Task: estimate the r2SCAN+rVV10 result for HfTe4 (Cccm).
Answer: ΔEf -0.50 eV atom⁻¹

Q: What does r2SCAN give for Mg2Sc2Te5 (P63/mmc, no. 194)?
A: The ΔEf is -1.22 eV atom⁻¹.

Q: What does r2SCAN give for Sc3V11C12 (Cm, no. 8)?
A: The ΔEf is -0.42 eV atom⁻¹.

Task: estimate the HSE06 result for Ba3Cu2ScInO5Te2 (Cmmm, no. 65).
Answer: ΔEf -2.10 eV atom⁻¹

Task: estimate the r2SCAN result for Zr2Mo3C5 (P63/mmc).
Answer: ΔEf -0.45 eV atom⁻¹

Q: What does r2SCAN+rVV10 give for ordered Ga0.2Al0.8N (P63mc, no. 186)?
A: The ΔEf is -1.48 eV atom⁻¹.

Task: estimate the r2SCAN+U+rVV10 result for CuAl3Si2O9 (Cm).
Answer: ΔEf -2.92 eV atom⁻¹

Q: What does r2SCAN give for Ni8O7 (P-3m1)?
A: The ΔEf is -1.03 eV atom⁻¹.

Q: What does r2SCAN give for Cu2HgSiSe4 (I-42m, no. 121)?
A: The ΔEf is -0.35 eV atom⁻¹.

Q: What does PBEsol give for SnPBr (P41)?
A: The ΔEf is -0.36 eV atom⁻¹.

Q: What does r2SCAN+U+rVV10 give for CuSeO4 (P-1, no. 2)?
A: The ΔEf is -0.76 eV atom⁻¹.
Experiment gives CuSeO4 (phase not stated) a formation enthalpy of -480.33 kJ/mol, or -0.82971 eV/atom (single crystal, 298 K, solution calorimetry).

Task: estimate the r2SCAN+rVV10 result for NaBiO3 (C2/m, no. 12).
Answer: ΔEf -1.28 eV atom⁻¹